compound	symmetry	system	theory	remark	result
TaN (tantalum nitride)	#189	Si in solid solution, rich limits from the elemental reference phases or the onset of spontaneous vacancy formation, neglecting secondary compound phases	optB86b-vdW on r2SCAN geometries	the same calculation in r2SCAN missed its lab check; may not be converged with the cell's size; this route is in doubt	equilibrium activation energy for diffusion by the Ta vacancy mechanism, relative to its most stable site (Ta-rich limit) 6.65 eV; equilibrium activation energy Q for diffusion via Ta vacancies in the N-rich limit, measured from its lowest-energy site 3.97 eV
TaSi2 (tantalum disilicide)	#180	Rh in solid solution, rich limits from the elemental reference phases or the onset of spontaneous vacancy formation, neglecting secondary compound phases	optB86b-vdW on r2SCAN geometries	the same calculation in r2SCAN missed its lab check; this route is in doubt	equilibrium activation energy for diffusion by the Ta vacancy mechanism, relative to its most stable site (Ta-rich limit) 9.14 eV; equilibrium activation energy Q for diffusion via Ta vacancies in the Si-rich limit, measured from its lowest-energy site 6.77 eV
Ta2C	P-3m1	dissolved Au, rich limits set by the pure elements or spontaneous vacancies, ignoring other compounds	RPBE on r2SCAN geometries	the same calculation in r2SCAN missed its lab check	equilibrium activation energy for diffusion by the Ta vacancy mechanism, relative to its most stable site (Ta-rich limit) 7.24 eV; equilibrium activation energy Q for diffusion via Ta vacancies in the C-rich limit, measured from its lowest-energy site 6.24 eV